formula  space group  case  theory  remark  result  lab value
ZrMn2Co2Cu  Imm2  -  LDA  not the ground state  density of states within about 0.4 eV of the Fermi level 1.262 states/eV per atom; spin polarisation near the Fermi level 11.63 %; largest spin moment on one atom 0.985 μB  -
K₂H₂SSe  #6  -  r2SCAN  -  volume 25 Å³ per atom  -
ordered Zr₀.₅Ti₀.₅Te₂  #12  +1.2% uniaxial strain along [100]  r2SCAN+D3(BJ)  -  density of states within about 0.2 eV of the Fermi level 0.312 states/eV per atom; energy relative to the unstrained cell 0.434 meV/atom; uniaxial stress, positive in tension 0.358 GPa  -
Cs₂AsF₅  #107  -  r2SCAN  -  formation energy -2.7 eV per atom  -
BaInO6I  P312  -  PBEsol  without LO-TO splitting  highest zone-center phonon frequency 672 cm⁻¹  -
HfZrMoNi  #99  -  PBEsol  -  bulk modulus 159 GPa  -
ordered IrIn₀.₂Al₀.₈  #123  -  r2SCAN  -  volume 14 Å³ per atom  -
Ba₂PdO₄  #65  -  PBEsol  -  volume 19 Å³ per atom  -
Zr₂N₂O  #139  -  MS1  -  volume 18 Å³ per atom  -
LaAu₂Sn₂  #11  -  HSE06  -  lowest optical phonon at the zone centre (negative if imaginary) 23.09 cm⁻¹  -
HfZrRu₂Sb₂  #115  +1.2% uniaxial strain along [110]  r2SCAN  -  mean transverse strain -0.386 %  -
Ru₂AlSi  #225  -  rev-vdW-DF2  without LO-TO splitting  highest zone-center phonon frequency 347 cm⁻¹  -
TaW₂Ru  #6  -  HSE12s  -  calculated band gap 0.0 eV  -
Ga₄GeAs₂Se  #121  -  PBEsol  -  calculated band gap 0.4 eV  -
Mn₂AsPSe₈  #2  -  MGGAC  -  density of states within about 0.4 eV of the Fermi level 0.255 states/eV per atom; spin polarisation near the Fermi level 7.89 %; largest spin moment on one atom 3.169 μB  -
NbMoNi₄Si₆  #6  -  r2SCAN  -  mean distance from Mo to its 10 nearest neighbours 2.635 Å; mean distance from Nb to its 10 nearest neighbours 2.654 Å  -
Sr₂Nb₂O₇  #36  -  r2SCAN50  -  calculated band gap 7.4 eV  band gap = 3.9 eV (layered perovskite)
ordered Mg₀.₂₅Zn₀.₇₅Te  #156  -  BLYP  -  formation energy -0.6 eV per atom  -
WNi  #123  -  PBEsol+DMFT  -  calculated band gap 0.0 eV  -
Ca₃Al₄Zn₂  #189  -  r2SCAN  -  density 3.065 g/cm³; mean distance to the nearest neighbour 2.863 Å; lattice constant a 7.283 Å; lattice constant c 4.233 Å; mean distance from the Zn site to its 9 nearest neighbours 2.967 Å  -
LuCdPO  R-3m  -  r2SCAN+D3(BJ)-ATM  doubtful  static dielectric constant 19  -
TeO₃  #167  at 4 GPa  PBEsol  -  bulk modulus 119 GPa  -
AuAgIn₂  #6  -  r2SCAN+SOC  doubtful: it includes the strain energy of another functional's geometry  formation energy -0.1 eV per atom  -
CsCd4P2As  P4/mmm  -  r2SCANh  -  calculated smallest direct gap 1.285 eV  -